- AlZn2AsSe2 (No. 44): r2SCAN meta-GGA density ρ 4.74 g/cm^3, energy relative to the most stable decomposition products 9 meV per atom, atomisation energy per atom 3.18 eV atom⁻¹
- Ga2Ni2La5Si4ClF (No. 160): r²SCAN+rVV10 density ρ 5.69 g/cm^3, energy relative to the most stable decomposition products 92 meV per atom, atomisation energy per atom 5.16 eV atom⁻¹, DOS(EF) 0.52 per eV per atom
- Mg4NaTe4I (No. 198): r²SCAN+rVV10 density ρ 3.79 g/cm^3, atomisation energy per atom 3.03 eV atom⁻¹
- BaCaSiO4 (P3): r2SCAN meta-GGA density ρ 4.39 g/cm^3, energy relative to the most stable decomposition products 24 meV per atom, atomisation energy per atom 6.16 eV atom⁻¹
- tetragonal NbLaO4: r²SCAN+rVV10 density ρ 5.85 g/cm^3, atomisation energy per atom 7.20 eV atom⁻¹; vs experimental value: NbLaO4 (monoclinic, C2/c): density = 5.906 g/cm³ (powder, X-ray density, XRD unit cell)
- MoBiTlO5 (No. 2): DFT (PBEsol) density ρ 6.69 g/cm^3, energy relative to the most stable decomposition products 41 meV per atom
- ReB (P-6m2): r2SCAN meta-GGA density ρ 15.47 g/cm^3, atomisation energy per atom 7.18 eV atom⁻¹, DOS(EF) 0.263 per eV per atom
- Li2MgZr2N4 (R-3m): r2SCAN meta-GGA density ρ 4.77 g/cm^3, energy relative to the most stable decomposition products 9 meV per atom, atomisation energy per atom 5.37 eV atom⁻¹
- ordered Zr0.75Ti0.25O2 (No. 121): r2SCAN meta-GGA density ρ 5.61 g/cm^3, energy relative to the most stable decomposition products 22 meV per atom, atomisation energy per atom 7.32 eV atom⁻¹
- ZrNbCAs (P-6m2): r2SCAN meta-GGA density ρ 7.36 g/cm^3, energy relative to the most stable decomposition products 31 meV per atom, atomisation energy per atom 6.61 eV atom⁻¹, DOS(EF) 0.21 per eV per atom
- HgAl4 (P-3): r2SCAN meta-GGA density ρ 5.76 g/cm^3, atomisation energy per atom 2.92 eV atom⁻¹, DOS(EF) 0.385 per eV per atom
- TiIn3Mn3SbO12 (No. 1): r²SCAN+U density ρ 6.09 g/cm^3, energy relative to the most stable decomposition products 53 meV per atom
- ZrCuRbS3 (No. 63): r2SCAN meta-GGA density ρ 4.09 g/cm^3, energy relative to the most stable decomposition products -109 meV per atom, atomisation energy per atom 4.69 eV atom⁻¹
- Al2Be12Mg3N12 (No. 162): r2SCAN meta-GGA density ρ 3.11 g/cm^3, energy relative to the most stable decomposition products 76 meV per atom, atomisation energy per atom 5.17 eV atom⁻¹
- WAl2O6 (No. 136): r2SCAN meta-GGA density ρ 6.40 g/cm^3, energy relative to the most stable decomposition products 13 meV per atom, atomisation energy per atom 6.43 eV atom⁻¹
- H6O13N4 (No. 4): r²SCAN+rVV10 density ρ 1.93 g/cm^3, energy relative to the most stable decomposition products 18 meV per atom, atomisation energy per atom 3.62 eV atom⁻¹